We ran HSE06 on the (100) surface plane of YTaO4 in I41md (10.4 Å slab) and found that its ionization potential (IP) is 7.67 eV.
We ran PBEsol on a film with its surfaces parallel to the (11-20) planes of HgZn2S3 (thickness ≈ 8 Å, indices referred to the ordered cell) and found that its ionization potential (IP) is 5.91 eV.
We ran HSE06 on the (010) surface of SrHOI in Pnma (10.5 Å film) and found that its ionization potential (IP) is 5.88 eV.
When the (001) surface plane of Cs3H2F in Immm (6.5 Å slab) is calculated with BLYP, the ionization potential (IP) is 2.29 eV.
When the (11-20) surface plane of NaPrS2 in R-3m (4.1 Å slab) is calculated with PBEsol, the ionization potential (IP) is 3.55 eV.
When a two-dimensional structure of HfZrTiS6 in Cm (1 monolayer) is calculated with r2SCAN+D3(BJ), the ionization potential (IP) is 6.53 eV.
We ran optB88-vdW on the (11-20) surface of AuGaS2 in R-3m (7.2 Å film) and found that its ionization potential (IP) is 6.27 eV.
We ran SOGGA on a two-dimensional structure of ScBiTe3 in R3m (2L) (remark: doubtful) and found that its ionization potential (IP) is 5.77 eV.
We ran r2SCAN+rVV10 on a two-dimensional structure of Pb2SBr2 in Cmcm (2L) and found that its ionization potential (IP) is 5.48 eV.
When the (11-20) surface of Pb3Sn2Se5 in R-3m (8.5 Å film) is calculated with HSE12, the ionization potential (IP) is 4.84 eV.
We ran LDA on a two-dimensional structure of MgTe in R-3m (1 monolayer) and found that its ionization potential (IP) is 6.16 eV.
We ran PBEsol on the (010) surface plane of Ba2PdPH in P21/m (8.8 Å slab) and found that its ionization potential (IP) is 2.67 eV.
We ran PBEsol on the (010) surface of Ga3NPSb in Cm (7.5 Å film) and found that its ionization potential (IP) is 5.11 eV.
We ran vdW-DF3-opt1 on the (100) surface of In3GaAlSb5 in Imm2 (6.8 Å film) and found that its ionization potential (IP) is 4.76 eV.
When the (010) surface plane of AgCuSnTe3 in P21/m (4.3 Å slab) is calculated with HISS (remark: doubtful: this k-mesh is coarse for a metal), the ionization potential (IP) is 5.02 eV.
When a two-dimensional structure of SnPtS2Se2 is calculated with PBEsol (remark: doubtful), the ionization potential (IP) is 5.40 eV.